We ran DD-PBE0 on r2SCAN geometries on an interstitial Ni in OSG (SiCOH) (a quarter of bridging linkages CH2) (in charge state -1, EF = (E_VBM + E_CBM)/2, averaged over the most favourable site per cell) (remark: not checked against measurements; the glass is a bond-switching model) and found that its solution energy (against a free Ni atom) is 0.98 eV.

We ran HSE06 on a zirconium–hafnium defect pair (ZrSi–HfSi) in alpha-quartz O2Si [P3221] (most favourable atomic arrangement for each defect charge) (remark: depends on the cell's size; not checked against measurements) and found that its relaxation volume (charge +1, Fermi level at the valence band top) is 19.4 Å³ and its relaxation volume (charge +1, Fermi level at the conduction band bottom) is 36.3 Å³.

We ran rev-vdW-DF2 on the band of the bend of OH bonded to two Hf (the highest in wavenumber of 7 such; one mode per cell) at the reacting site after the step O-HfCl3* + H2O → O-HfCl2(OH)* + HCl (earlier: HfCl4 binds at O-H and loses Cl as HCl) on amorphous HfO2 with 6.7 OH/nm² (computational cell 1.2 nm² in area) (remark: such values missed their lab check in r2SCAN+rVV10; one small patch, and a learned potential made the glass; the product may have lower forms) and found that its harmonic wavenumber is 1266 cm-1.

When a phosphorus–lithium defect pair (PN–LiGa) in gallium nitride GaN (charge -1, spin 1/2, about C3v symmetry, nucleus: P with 3 Ga at 2.24 Å and 1 Li at 2.37 Å, part of the defect and with the most spin) is calculated with PBEsol on HSE06 geometries (remark: the isotropic part lacks core polarization; in a test radical the isotropic part was over 25% off the all-electron value), the isotropic ³¹P hyperfine coupling a is 512 MHz and the axial ³¹P hyperfine coupling b (A∥ = a + 2b) is 161 MHz.

We ran ωB97M-V//ωB97X-D3(BJ) on the gas-phase ligand exchange Mo((CH3)3CN)2Cl2 + Si2H6 → MoH((CH3)3CN)2Cl + SiH3SiH2Cl (remark: not checked against measurements) and found that its activation enthalpy at 298 K (from separated reactants, singlet path) is 78.2 kJ/mol.

We ran HSE06 on tantalum on the silicon site (TaSi) in 4H-CSi (4H polytype, charge 0, spin 1/2, on the quasi-cubic site of Si, about C1 symmetry, nucleus: Si with 4 C at 1.86 to 1.91 Å, 3.04 Å from the atom with the most spin) (remark: not fully relaxed) and found that its net spin on the atom (in its Voronoi cell) is 0.019 electrons, its net s spin on the atom (in its PAW sphere) is 0.008 electrons, its net p spin on the atom (in its PAW sphere) is 0.004 electrons and its net d spin on the atom (in its PAW sphere) is 0.004 electrons.

When the reaction cyclo[C(CH3)(SiCl)CHCHCHCH]* → (MeCp)* + SiCl* on Si-terminated PtSi(011) (axes b < a < c) is calculated with harmonic transition-state theory on optB88-vdW//rev-vdW-DF2 (remark: the same calculation in rev-vdW-DF2 missed its lab check on barriers; the surface itself rearranges), the log10 of the forward rate constant in s⁻¹ (200 °C) is 8.0, the log10 of the forward rate constant in s⁻¹ (300 °C) is 9.0 and the log10 of the forward rate constant in s⁻¹ (400 °C) is 9.7.

When vacancy-assisted zinc migration in hexagonal titanium aluminum carbide Ti2AlC [P63/mmc] (Al-site substitutional–vacancy pair, vacancy also on the Al site) is calculated with r2SCAN (remark: this method missed its lab check; diffusion in real samples may be far faster), the activation energy of diffusion with equilibrium vacancies (against bulk Al) is 3.86 eV.